Relaxed structures from a DFT study of N on O's site near the interface of Al2O3 on Al0.25Ga0.75N(0001)

They can include metastable forms and reference structures, such as a clean host or a free molecule. Learned potentials proposed many of the starting structures, and made any amorphous part.

A periodic cell (Al71Ga56H4N76O78, charge -1), relaxed in r2SCAN:
285
Lattice="11.4785 0 0 -0.4415 11.47 0 -0.3357 -0.4538 23.5157" pbc="T T T"
N 3.508 0.896 0.05
N 5.586 3.181 0.052
N 2.532 4.002 0.134
N 10.952 4.79 0.134
N 7.845 5.493 0.073
N 0.796 10.074 0.091
N 0.362 1.671 0.198
N 8.726 2.395 0.157
N 4.708 6.291 0.215
N 6.915 8.591 0.195
N 6.534 0.166 0.333
N 1.73 7.08 0.291
N 10.035 7.835 0.338
N 3.941 9.331 0.26
N 9.11 10.919 0.342
Al 5.173 1.466 0.748
Ga 2.105 2.158 0.701
Ga 10.542 2.937 0.719
Ga 7.363 3.712 0.693
Ga 4.316 4.456 0.774
Ga 1.22 5.246 0.816
Ga 9.575 5.985 0.82
Ga 6.54 6.76 0.785
Ga 2.554 10.635 0.765
Ga 10.972 11.411 0.786
Al 8.288 0.721 0.887
Al 3.481 7.575 0.851
Ga 0.347 8.355 0.868
Ga 8.67 9.099 0.905
Al 5.66 9.839 0.865
N 5.175 1.394 2.692
N 2.164 2.174 2.725
N 10.503 2.976 2.72
N 7.394 3.726 2.698
N 4.314 4.492 2.738
N 6.519 6.797 2.744
N 3.393 7.559 2.741
N 2.549 10.668 2.734
N 8.237 0.682 2.77
N 1.238 5.302 2.772
N 9.607 6.013 2.776
N 0.389 8.299 2.81
N 8.718 9.087 2.825
N 5.655 9.892 2.755
N 10.94 11.356 2.771
Al 6.503 0.184 3.345
Al 3.439 0.936 3.338
Ga 0.363 1.696 3.321
Ga 5.637 3.195 3.324
Ga 2.545 3.967 3.345
Ga 3.862 9.367 3.349
Ga 8.74 2.477 3.352
Ga 10.945 4.737 3.378
Ga 7.829 5.499 3.36
Ga 4.748 6.282 3.353
Al 1.677 7.04 3.38
Ga 10.064 7.805 3.385
Ga 6.947 8.578 3.406
Ga 0.799 10.116 3.396
Ga 9.166 10.891 3.391
N 6.52 0.176 5.249
N 3.407 0.892 5.264
N 0.311 1.72 5.311
N 8.78 2.474 5.323
N 5.644 3.214 5.288
N 2.543 3.978 5.308
N 10.926 4.706 5.35
N 7.809 5.543 5.319
N 4.794 6.314 5.316
N 1.664 7.034 5.282
N 10.032 7.837 5.341
N 3.839 9.385 5.306
N 6.986 8.56 5.362
N 0.827 10.122 5.352
N 9.167 10.835 5.354
Ga 11.389 -0.08 5.95
Ga 8.285 0.679 5.924
Ga 5.174 1.428 5.901
Ga 2.093 2.188 5.934
Al 10.506 2.953 5.94
Ga 7.415 3.73 5.916
Ga 4.318 4.505 5.889
Ga 1.221 5.252 5.949
Ga 9.606 6.023 5.919
Al 6.529 6.804 5.909
Ga 3.428 7.58 5.915
Ga 0.345 8.326 5.935
Al 8.733 9.085 5.93
Ga 5.631 9.866 5.914
Al 2.55 10.63 5.925
N 4.272 4.495 7.835
N 6.534 6.807 7.8
N 8.753 9.095 7.83
N 2.569 10.605 7.829
N -0.057 -0.053 7.919
N 8.285 0.704 7.889
N 5.161 1.444 7.857
N 2.059 2.226 7.924
N 10.499 2.902 7.86
N 7.44 3.698 7.875
N 1.252 5.225 7.932
N 9.618 6.011 7.866
N 3.433 7.623 7.872
N 0.348 8.314 7.889
N 5.585 9.874 7.867
Ga 5.629 3.235 8.436
Ga 4.759 6.298 8.411
Ga 6.963 8.617 8.439
Ga 6.503 0.192 8.5
Ga 3.395 0.922 8.507
Al 0.332 1.687 8.536
Al 8.751 2.447 8.46
Al 2.574 3.967 8.474
Ga 10.908 4.717 8.501
Ga 7.841 5.522 8.465
Ga 1.679 7.052 8.504
Ga 10.058 7.791 8.504
Al 3.857 9.377 8.471
Ga 0.808 10.095 8.531
Ga 9.196 10.883 8.495
N 8.778 2.465 10.347
N 4.769 6.28 10.332
N 5.605 3.27 10.375
N 2.656 3.98 10.387
N 7.813 5.535 10.416
N 6.939 8.696 10.376
N 3.856 9.414 10.37
N 9.215 10.881 10.444
N 6.46 0.205 10.466
N 3.368 0.89 10.482
N 0.304 1.681 10.49
N 10.878 4.695 10.477
N 1.695 7.031 10.481
N 10.063 7.758 10.454
N 0.852 10.045 10.5
Ga 7.406 3.714 10.913
Ga 1.238 5.201 10.883
Ga 5.123 1.515 11.029
Al 10.46 2.928 11.041
Al 4.385 4.563 10.98
Ga 6.505 6.863 10.957
Ga 3.496 7.597 10.973
Ga 8.748 9.105 10.998
Al 5.597 9.907 10.989
Ga 8.281 0.682 11.06
Ga 2.085 2.23 11.062
Ga 0.341 8.258 11.143
Al 2.554 10.599 11.111
Ga -0.059 -0.185 11.179
Ga 9.542 6.007 11.171
H 8.312 0.683 12.593
O 7.336 3.363 12.747
O 4.749 4.769 12.738
O 1.174 4.997 12.714
O 6.602 7.334 12.724
O 5.342 9.901 12.729
O 4.73 2.032 12.849
O 3.876 7.475 12.776
O 9.067 8.957 12.821
O 10.408 2.975 12.866
O 2.594 10.784 12.909
O 1.869 2.431 12.981
O 9.007 6.101 13.002
O 0.237 7.877 13.047
O -0.245 10.722 12.983
Al 5.691 3.394 13.622
Al 8.161 7.638 13.556
Al 8.761 2.845 13.739
Al 0.512 3.574 13.664
Al 5.326 8.284 13.696
Al 3.99 6.026 13.801
Al 0.839 6.375 13.781
Al 4.172 10.727 13.83
Al 10.574 9.19 13.947
Al 3.313 2.182 13.988
Al 1.139 11.164 14.182
O 8.677 1.274 14.61
O -0.361 5.338 14.58
O 2.407 6.178 14.65
O 6.965 8.557 14.749
O 5.538 0.402 14.812
O 4.138 3.568 14.831
Al 9.337 5.695 14.794
O 5.104 6.767 14.916
O 4.246 9.298 14.863
O 3.088 0.706 14.995
O 0.43 0.812 15.035
O 9.022 3.944 15.044
O 9.605 7.598 14.974
O 6.675 2.914 15.085
O 0.751 9.661 15.12
O 9.473 10.194 15.113
Al 10.161 0.45 15.246
Al 7.038 1.086 15.435
O 0.877 3.36 15.391
O 7.523 5.849 15.508
Al 8.001 9.541 15.841
Al 6.511 7.23 16.011
Al 7.496 4.138 16.176
Al -0.108 4.743 16.325
Al 4.504 0.763 16.357
Al 2.355 6.366 16.42
O 7.258 11.005 16.405
Al 0.554 1.935 16.537
Al 4.349 3.886 16.578
Al 4.032 9.034 16.557
O 2.512 8.114 16.728
O 10.301 1.305 16.752
O 9.748 5.685 16.789
Al 0.99 9.131 16.775
O 0.735 6.157 16.856
Al 9.651 7.465 16.901
O 6.148 1.339 17.035
O 7.987 8.159 16.966
O 3.823 2.289 17.116
O 5.931 4.441 17.22
O 5.31 7.949 17.22
O 3.268 5.133 17.282
O 10.807 8.771 17.28
O 3.953 10.664 17.284
O -0.202 3.413 17.537
O 8.486 3.709 17.658
Al 7.155 0.287 17.932
O 1.516 1.326 17.948
Al 9.614 2.394 17.943
O 1.56 9.822 18.366
O 8.484 1.114 18.627
Al 9.075 5.253 18.55
Al 3.288 2.246 18.806
O 9.707 7.112 18.837
Al 5.056 7.592 18.947
Al 10.264 9.218 18.949
Al 5.888 4.558 19.05
Al 1.488 -0.054 19.08
O 5.891 10.713 19.094
O -0.674 10.939 19.062
O 2.109 3.595 19.187
O 8.66 10.007 19.202
Al 4.069 10.586 19.217
Al 0.275 3.381 19.332
Al 2.918 5.228 19.252
O 4.642 5.926 19.298
O 3.729 8.74 19.255
O 3.424 0.548 19.435
O 1.678 6.57 19.354
Al 9.829 0.393 19.548
O 10.559 2.066 19.471
O 4.796 3.202 19.52
O 10.642 4.856 19.454
Al 1.924 8.379 19.523
O 7.526 5.126 19.571
Al -0.2 6.578 19.688
Al 7.092 9.611 19.744
O 6.481 8.017 19.812
O 0.093 8.427 19.934
N 1.466 -0.217 21.059
O 6.722 2.018 21.217
O 0.554 3.574 21.197
O 3.037 5.043 21.174
O 3.955 10.542 21.191
O 9.255 0.511 21.261
O 2.028 8.618 21.335
O 3.422 2.227 21.437
Al 5.229 2.861 21.428
O 5.786 4.689 21.425
H 0.77 0.422 21.466
O 8.938 3.771 21.473
Al 7.587 5.043 21.518
O 10.794 6.28 21.451
O 7.223 9.675 21.51
Al 3.18 0.408 21.6
O 8.003 6.842 21.608
O 4.802 7.564 21.6
O 10.003 9.187 21.63
Al 0.448 9.519 21.666
Al 8.342 2.034 21.782
Al 2.231 3.559 21.776
Al 10.594 4.457 21.752
Al 6.611 7.992 21.767
Al 4.457 5.816 21.864
Al 3.65 8.934 21.911
Al 9.615 7.453 22.028
Al 8.742 10.401 22.043
H 6.226 -0.299 22.822
H 1.352 6.644 22.786

A periodic cell (Al71Ga56H4N76O78, charge +3), relaxed in r2SCAN:
285
Lattice="11.4785 0 0 -0.4415 11.47 0 -0.3357 -0.4538 23.5157" pbc="T T T"
N 3.532 0.874 0.011
N 5.609 3.18 0.04
N 2.572 3.973 0.101
N 10.998 4.761 0.138
N 7.893 5.478 0.083
N 6.97 8.616 0.087
N 0.842 10.034 0.139
N 0.388 1.654 0.219
N 8.761 2.396 0.219
N 4.746 6.307 0.17
N 3.998 9.327 0.237
N 6.574 0.165 0.3
N 1.77 7.058 0.285
N 9.135 10.893 0.295
N 10.078 7.795 0.354
Al 5.22 1.455 0.746
Ga 2.204 2.168 0.74
Ga 7.385 3.72 0.735
Ga 6.582 6.785 0.74
Ga 10.517 2.985 0.8
Ga 4.353 4.483 0.762
Ga 1.265 5.231 0.823
Ga 9.611 5.965 0.847
Al 3.52 7.571 0.84
Al 5.719 9.831 0.841
Ga 2.607 10.599 0.783
Ga 10.972 11.309 0.821
Al 8.322 0.697 0.89
Ga 0.378 8.299 0.912
Ga 8.698 9.068 0.884
N 5.187 1.39 2.671
N 2.169 2.159 2.702
N 10.533 2.959 2.737
N 7.405 3.721 2.708
N 4.33 4.491 2.715
N 6.54 6.802 2.705
N 3.413 7.556 2.725
N 5.682 9.884 2.728
N 2.574 10.661 2.728
N 8.258 0.668 2.764
N 1.259 5.291 2.766
N 9.628 5.995 2.787
N 0.407 8.286 2.83
N 8.739 9.077 2.803
N 10.959 11.358 2.757
Al 6.518 0.172 3.34
Al 3.459 0.925 3.345
Ga 5.644 3.192 3.331
Ga 4.772 6.285 3.346
Ga 3.893 9.354 3.349
Ga 0.38 1.683 3.37
Ga 8.744 2.462 3.367
Ga 2.566 3.966 3.352
Ga 10.968 4.736 3.405
Ga 7.837 5.503 3.365
Al 1.705 7.03 3.393
Ga 10.073 7.794 3.398
Ga 6.967 8.573 3.403
Ga 0.823 10.104 3.404
Ga 9.174 10.874 3.401
N 6.515 0.175 5.238
N 3.403 0.896 5.255
N 0.31 1.719 5.322
N 8.775 2.476 5.322
N 5.637 3.215 5.284
N 2.542 3.974 5.3
N 7.802 5.547 5.316
N 4.793 6.314 5.305
N 1.666 7.029 5.285
N 10.027 7.837 5.343
N 3.84 9.382 5.297
N 0.824 10.122 5.346
N 10.923 4.705 5.357
N 6.985 8.56 5.352
N 9.167 10.833 5.35
Ga 8.276 0.679 5.922
Ga 5.172 1.429 5.9
Ga 2.096 2.191 5.948
Ga 7.407 3.739 5.923
Ga 4.313 4.512 5.896
Ga 9.595 6.027 5.929
Al 6.522 6.809 5.917
Ga 3.426 7.579 5.923
Ga 0.34 8.322 5.939
Al 8.724 9.083 5.937
Ga 5.63 9.865 5.914
Al 2.549 10.63 5.921
Ga 11.384 -0.086 5.96
Al 10.495 2.957 5.955
Ga 1.216 5.253 5.959
N 5.147 1.45 7.848
N 4.246 4.503 7.838
N 6.51 6.813 7.807
N 8.727 9.097 7.835
N 2.554 10.609 7.818
N -0.076 -0.048 7.918
N 8.263 0.707 7.881
N 2.043 2.234 7.925
N 10.471 2.91 7.867
N 7.416 3.712 7.88
N 1.222 5.228 7.93
N 9.589 6.022 7.871
N 3.409 7.622 7.878
N 0.323 8.316 7.888
N 5.567 9.873 7.864
Ga 5.605 3.241 8.436
Ga 4.739 6.302 8.424
Ga 6.481 0.19 8.492
Ga 3.383 0.922 8.494
Al 0.31 1.697 8.526
Al 8.719 2.451 8.458
Al 2.544 3.98 8.478
Ga 10.875 4.729 8.505
Ga 7.816 5.536 8.484
Ga 1.648 7.05 8.506
Ga 10.033 7.798 8.515
Ga 6.939 8.618 8.455
Al 3.836 9.38 8.47
Ga 0.795 10.096 8.517
Ga 9.172 10.886 8.482
N 8.72 2.464 10.352
N 5.562 3.282 10.376
N 2.597 4.003 10.396
N 7.768 5.56 10.444
N 4.73 6.288 10.351
N 6.899 8.702 10.397
N 3.819 9.418 10.368
N 9.182 10.887 10.43
N 6.422 0.201 10.457
N 3.35 0.896 10.464
N 0.27 1.705 10.479
N 10.811 4.716 10.478
N 1.634 7.028 10.489
N 10.018 7.777 10.471
N 0.827 10.056 10.479
Ga 7.359 3.733 10.909
Ga 1.164 5.205 10.905
Ga 3.434 7.604 10.944
Ga 8.238 0.676 11.038
Ga 5.101 1.52 11.018
Ga 2.068 2.23 11.007
Al 10.403 2.944 11.012
Al 4.33 4.566 10.976
Ga 6.455 6.883 10.991
Ga 8.704 9.121 11.004
Al 5.55 9.912 11.002
Ga -0.088 -0.161 11.115
Ga 0.299 8.282 11.131
Al 2.523 10.613 11.098
Ga 9.486 6.039 11.205
H 8.239 0.579 12.575
O 5.257 9.902 12.748
O 10.35 2.996 12.841
O 7.294 3.452 12.758
O 4.613 4.738 12.756
O 0.984 4.981 12.755
O 6.492 7.391 12.779
O 3.722 7.472 12.767
O 8.981 9 12.849
O 4.756 2.014 12.853
O 1.905 2.406 12.944
O -0.277 10.745 12.91
O 2.546 10.834 12.899
O 8.92 6.194 13.069
O 0.14 7.925 13.054
Al 0.515 3.413 13.553
Al 5.656 3.413 13.629
Al 8.044 7.722 13.608
Al 8.72 2.952 13.739
Al 3.79 5.995 13.747
Al 5.149 8.284 13.669
Al 0.711 6.402 13.786
Al 10.543 9.31 13.848
Al 4.103 10.752 13.851
Al 3.34 2.142 13.962
Al 1.537 -0.239 14.121
O 8.602 1.329 14.481
O 2.263 6.151 14.68
O 5.486 0.405 14.845
O 0.309 0.954 14.777
O 10.988 5.709 14.806
Al 9.211 5.793 14.846
O 4.114 3.488 14.888
O 4.904 6.71 14.859
O 6.865 8.502 14.941
O 4.147 9.3 14.878
O 3.048 0.716 15.01
Al 10.07 0.487 15.081
O 6.661 2.937 15.093
O 9.003 4.025 15.079
O 0.702 9.75 15.09
O 9.461 10.225 15.064
O 9.262 7.684 15.167
O 0.7 3.478 15.293
Al 7.009 1.104 15.389
O 7.421 5.85 15.66
Al 6.215 7.081 15.907
Al 8.024 9.549 15.878
Al 7.467 4.108 16.234
Al 0.424 1.985 16.309
Al -0.202 4.794 16.342
O 7.306 11.087 16.321
Al 4.486 0.786 16.387
Al 2.277 6.3 16.457
O 10.207 1.316 16.602
Al 4.328 3.835 16.622
Al 3.985 9.015 16.575
O 2.462 8.07 16.723
Al 0.973 9.102 16.678
O 6.148 1.347 17.046
O 9.644 5.748 16.959
Al 9.532 7.516 16.974
O 0.747 6 17.139
O 5.268 7.885 17.207
O 3.836 2.267 17.295
O 5.914 4.396 17.271
O 3.288 5.127 17.308
O 10.865 8.671 17.288
O 3.939 10.661 17.324
O 1.381 1.103 17.452
O -0.226 3.378 17.506
O 8.156 8.667 17.465
O 8.489 3.636 17.685
Al 7.213 0.303 17.873
Al 9.647 2.334 17.886
O 1.483 9.792 18.301
Al 1.923 0.03 18.581
Al 9.09 5.141 18.599
O 8.523 1.085 18.672
O 6.118 10.528 18.934
O 9.769 7.159 19.013
Al 5.094 7.552 18.958
Al 10.351 8.875 18.974
Al 3.598 2.327 19.07
Al 5.975 4.571 19.076
O 2.195 3.506 19.198
Al 2.95 5.217 19.23
O 3.779 8.752 19.216
Al 4.3 10.536 19.219
Al 0.341 3.339 19.283
O 4.683 5.885 19.326
Al 7.496 9.348 19.254
O 9.237 10.191 19.311
O 3.461 0.512 19.382
O 10.703 1.942 19.369
O 1.768 6.577 19.441
O 10.683 4.797 19.479
Al 1.999 8.389 19.525
O 5.031 3.173 19.638
O 7.596 5.093 19.61
Al 9.817 0.478 19.687
Al -0.087 6.484 19.709
O 6.617 7.892 19.671
O 0.216 8.429 19.998
O 0.833 0.049 20.092
O 4.081 10.567 21.145
N 1.483 -0.388 21.167
O 0.586 3.48 21.18
O 3.099 4.996 21.153
O 7.46 9.583 21.169
O 6.778 1.923 21.297
O 3.464 2.181 21.313
O 2.128 8.689 21.339
O 9.382 0.55 21.385
Al 5.36 2.873 21.533
O 8.993 3.726 21.485
O 5.861 4.694 21.47
O 10.901 6.232 21.471
O 4.884 7.583 21.493
Al 3.287 0.385 21.607
Al 7.651 5.026 21.567
O 8.079 6.798 21.592
Al 6.723 8.01 21.602
Al 2.274 3.534 21.744
O 10.092 9.096 21.69
Al 10.651 4.411 21.757
Al 4.513 5.826 21.818
Al 0.455 9.331 21.77
Al 8.378 2.028 21.872
Al 3.768 8.945 21.906
Al 9.674 7.372 22.05
Al 8.799 10.333 21.987
H 0.013 1.201 22.714
H 6.276 -0.271 22.79
H 1.374 6.603 22.781

A periodic cell (Al71Ga56H4N76O78, charge +1), relaxed in r2SCAN:
285
Lattice="11.4785 0 0 -0.4415 11.47 0 -0.3357 -0.4538 23.5157" pbc="T T T"
N 3.511 0.905 0.061
N 2.535 4 0.129
N 10.941 4.789 0.104
N 7.838 5.492 0.087
N 0.79 10.08 0.09
N 0.365 1.678 0.207
N 8.721 2.397 0.173
N 4.703 6.29 0.221
N 6.914 8.586 0.195
N 6.535 0.154 0.344
N 1.727 7.078 0.279
N 10.03 7.839 0.329
N 3.939 9.335 0.251
N 9.109 10.923 0.336
N 5.608 3.17 0.406
Ga 2.185 2.178 0.746
Al 5.172 1.402 0.82
Ga 10.487 3 0.75
Ga 7.402 3.733 0.75
Ga 4.294 4.492 0.815
Ga 1.209 5.253 0.801
Ga 9.574 6.002 0.812
Ga 6.536 6.763 0.794
Al 3.474 7.584 0.848
Ga 2.553 10.625 0.763
Ga 10.953 11.334 0.816
Al 8.281 0.711 0.899
Ga 0.344 8.346 0.861
Ga 8.662 9.091 0.904
Al 5.658 9.825 0.869
N 5.168 1.37 2.745
N 2.15 2.168 2.718
N 10.515 2.965 2.709
N 3.391 7.56 2.736
N 2.544 10.666 2.729
N 8.237 0.678 2.777
N 7.408 3.727 2.75
N 4.304 4.494 2.777
N 1.232 5.3 2.757
N 9.609 6.011 2.769
N 6.518 6.795 2.751
N 0.386 8.3 2.8
N 8.72 9.087 2.822
N 5.655 9.885 2.757
N 10.943 11.369 2.759
Ga 5.633 3.185 3.341
Al 6.509 0.164 3.371
Al 3.427 0.92 3.365
Ga 0.362 1.692 3.364
Ga 8.749 2.459 3.376
Ga 2.526 3.972 3.363
Ga 10.945 4.744 3.385
Ga 7.836 5.515 3.379
Ga 4.745 6.297 3.37
Al 1.675 7.041 3.379
Ga 10.066 7.805 3.388
Ga 6.949 8.579 3.414
Ga 3.861 9.365 3.356
Ga 0.802 10.109 3.401
Ga 9.164 10.884 3.402
N 6.523 0.17 5.263
N 3.399 0.891 5.273
N 0.31 1.718 5.32
N 8.785 2.471 5.33
N 5.644 3.211 5.298
N 2.54 3.974 5.31
N 10.926 4.702 5.344
N 7.811 5.542 5.328
N 4.793 6.313 5.322
N 1.662 7.031 5.275
N 10.031 7.834 5.338
N 3.836 9.384 5.306
N 0.823 10.122 5.346
N 6.988 8.559 5.363
N 9.171 10.834 5.353
Ga 8.287 0.671 5.937
Ga 5.173 1.421 5.912
Ga 7.416 3.729 5.928
Ga 4.317 4.504 5.899
Ga 9.61 6.024 5.928
Al 6.529 6.807 5.917
Ga 3.421 7.58 5.921
Ga 0.345 8.324 5.939
Al 8.733 9.082 5.936
Ga 5.629 9.859 5.925
Al 2.546 10.625 5.935
Ga 11.389 -0.087 5.965
Ga 2.094 2.186 5.957
Al 10.509 2.956 5.957
Ga 1.219 5.255 5.958
N 4.272 4.493 7.836
N 6.536 6.804 7.801
N 8.754 9.094 7.831
N 2.567 10.602 7.83
N -0.057 -0.055 7.922
N 8.288 0.701 7.892
N 5.162 1.441 7.859
N 2.06 2.225 7.928
N 10.502 2.901 7.865
N 7.444 3.696 7.878
N 1.253 5.223 7.929
N 9.621 6.009 7.867
N 3.432 7.62 7.868
N 0.349 8.312 7.885
N 5.587 9.87 7.87
Ga 5.631 3.232 8.441
Ga 4.758 6.299 8.414
Ga 6.965 8.614 8.447
Ga 6.504 0.188 8.504
Ga 3.396 0.917 8.514
Al 0.334 1.684 8.547
Al 8.754 2.444 8.466
Al 2.574 3.967 8.481
Ga 10.911 4.717 8.51
Ga 7.843 5.523 8.472
Ga 1.68 7.051 8.509
Ga 10.061 7.792 8.51
Al 3.855 9.374 8.475
Ga 0.808 10.091 8.539
Ga 9.198 10.88 8.503
N 4.77 6.281 10.328
N 8.783 2.459 10.351
N 5.61 3.268 10.372
N 2.659 3.978 10.388
N 7.817 5.535 10.416
N 6.941 8.693 10.377
N 3.856 9.41 10.366
N 9.216 10.88 10.449
N 6.464 0.202 10.465
N 3.371 0.887 10.481
N 0.307 1.678 10.492
N 10.882 4.695 10.477
N 1.695 7.029 10.478
N 10.065 7.759 10.452
N 0.849 10.043 10.499
Ga 7.411 3.713 10.909
Ga 1.242 5.2 10.886
Ga 5.126 1.512 11.026
Al 10.467 2.928 11.042
Al 4.39 4.563 10.975
Ga 6.503 6.858 10.961
Ga 3.496 7.595 10.976
Ga 8.748 9.102 11.005
Al 5.595 9.902 10.989
Ga 8.282 0.678 11.057
Ga 2.088 2.227 11.063
Ga 0.343 8.257 11.144
Al 2.553 10.594 11.106
Ga -0.057 -0.186 11.187
Ga 9.547 6.009 11.17
H 8.317 0.662 12.597
O 7.352 3.361 12.739
O 4.774 4.777 12.723
O 1.183 4.997 12.715
O 6.596 7.336 12.725
O 5.335 9.901 12.725
O 4.742 2.029 12.84
O 3.872 7.467 12.777
O 9.064 8.956 12.823
O 10.42 2.979 12.864
O 2.585 10.772 12.896
O 1.871 2.427 12.982
O 9.014 6.109 12.994
O 0.239 7.879 13.04
O -0.252 10.729 12.988
Al 5.702 3.398 13.601
Al 8.152 7.638 13.558
Al 8.778 2.853 13.73
Al 0.524 3.574 13.661
Al 5.316 8.287 13.692
Al 3.996 6.015 13.799
Al 0.852 6.382 13.774
Al 4.162 10.733 13.821
Al 10.573 9.184 13.95
Al 3.324 2.176 13.971
Al 1.143 11.153 14.175
O 8.692 1.28 14.595
O -0.347 5.357 14.588
O 2.412 6.174 14.654
O 6.961 8.565 14.75
O 5.562 0.395 14.796
O 4.135 3.588 14.79
Al 9.355 5.71 14.772
O 5.102 6.767 14.918
O 4.235 9.303 14.854
O 3.112 0.682 14.964
O 9.043 3.954 15.036
O 9.618 7.605 14.976
O 0.442 0.798 15.059
O 6.685 2.92 15.07
O 0.749 9.649 15.112
O 9.475 10.192 15.116
Al 10.166 0.444 15.245
Al 7.051 1.095 15.42
O 0.861 3.358 15.396
O 7.55 5.874 15.471
Al 7.998 9.547 15.838
Al 6.511 7.234 16
Al 7.52 4.159 16.132
Al 4.527 0.748 16.319
Al -0.111 4.747 16.325
Al 2.354 6.363 16.419
O 7.276 11.023 16.406
Al 0.533 1.939 16.528
Al 4.351 3.896 16.527
Al 4.026 9.037 16.543
O 2.513 8.109 16.737
O 10.29 1.307 16.759
O 9.751 5.689 16.803
Al 0.986 9.123 16.765
O 0.742 6.142 16.887
Al 9.649 7.471 16.891
O 6.148 1.351 17.023
O 3.809 2.288 17.021
O 7.988 8.168 16.972
O 5.935 4.505 17.123
O 5.311 7.964 17.217
O 3.266 5.118 17.281
O 10.804 8.772 17.29
O 3.954 10.669 17.278
O -0.209 3.417 17.551
O 8.469 3.719 17.653
Al 7.155 0.298 17.921
Al 9.597 2.4 17.946
O 1.53 1.334 17.958
O 1.561 9.828 18.347
Al 9.075 5.263 18.546
Al 3.134 2.195 18.632
O 8.464 1.13 18.658
Al 5.895 4.638 18.908
O 9.707 7.101 18.852
Al 5.05 7.621 18.939
Al 10.261 9.226 18.952
Al 1.484 -0.077 19.101
O 5.892 10.729 19.091
O -0.677 10.953 19.079
O 2.102 3.586 19.194
Al 2.921 5.229 19.221
O 8.664 10.023 19.239
Al 4.071 10.608 19.201
Al 0.266 3.373 19.339
O 4.648 5.949 19.276
O 3.727 8.762 19.276
O 3.466 0.603 19.426
O 4.811 3.257 19.351
O 1.68 6.573 19.359
O 10.548 2.069 19.479
O 10.625 4.838 19.512
Al 1.922 8.391 19.522
Al 9.822 0.403 19.564
O 7.498 5.135 19.558
Al -0.194 6.586 19.688
Al 7.083 9.622 19.741
O 6.477 8.026 19.816
O 0.092 8.436 19.936
N 1.579 -0.308 21.01
Al 5.199 2.897 21.056
O 0.557 3.534 21.22
O 3.045 5.039 21.152
O 3.977 10.555 21.196
O 9.25 0.535 21.294
O 6.635 1.996 21.318
O 2.026 8.587 21.348
O 3.529 2.268 21.486
O 8.898 3.757 21.468
O 5.756 4.635 21.454
Al 7.557 5.035 21.502
O 10.801 6.289 21.457
O 7.205 9.681 21.516
Al 3.21 0.426 21.591
O 7.989 6.826 21.612
O 4.802 7.551 21.608
O 9.995 9.187 21.634
Al 10.577 4.462 21.692
Al 0.447 9.526 21.65
Al 8.299 2.037 21.794
Al 2.254 3.564 21.759
Al 6.603 7.991 21.758
Al 4.451 5.807 21.867
Al 3.652 8.937 21.893
Al 9.606 7.452 22.015
Al 8.728 10.394 22.03
H 0.045 1.193 22.7
H 6.204 -0.3 22.833
H 1.349 6.654 22.773
